Calculated properties

With MS-PBEl, we obtain for a (010) slab of Ba2SrAg (Pnma) (16.6 Å film) a calculated bandgap energy of 0.00 eV.
Calculations on a neutral Sn vacancy in SnPtO4 (P2/m) (24-atom cell) with PBEsol yield an average outward relaxation of the first-neighbor shell around the defect of 0.021 angstrom and a maximum atomic displacement in the host lattice of 0.144 angstrom.
Calculations on a neutral Y vacancy (site 1 of 2) in Y3Sc4N7 (R-3m) (42-atom cell, from the pure elements) with HSE06 (remark: doubtful: it includes the strain energy of another functional's geometry) yield an E_f of 10.21 eV.
Calculations on LiSr2RuO6 (Fm-3m) with LAK yield a N(E) within ~0.4 eV of EF of 0.497 states/eV per atom.
Calculations on Mg2Sc2RhAg3 (I4/mmm) with r²SCAN+rVV10 yield a N(E) within ~0.4 eV of EF of 0.553 states/eV per atom and an energy of mixing ΔE_mix (reference states: Sc4RhAg3 and Mg4RhAg3, both in space group P4/mmm) of -15.00 meV atom⁻¹.
With r²SCAN, we obtain for a (001) slab of K2TlCl3 (Immm) (6.7 Å film) a conduction band minimum below the vacuum level of 1.06 eV.
With BEEF-vdW, we obtain for SrMg2Au (Cmcm) a N(E) within ~0.2 eV of EF of 0.544 states/eV per atom.
With PET-MAD-S 1.6 (machine-learned potential), we obtain for a neutral Ir vacancy (site 3 of 3) in Ta3Ir5 (Cmmm) (32-atom cell, Ir-rich) an E_f of 2.97 eV.